Calculated properties

Compound & Symmetry & Theory & Formation energy [eV/atom] \\
\hline
Mg17PdGa11 & Cm & r2SCAN & -0.16 \\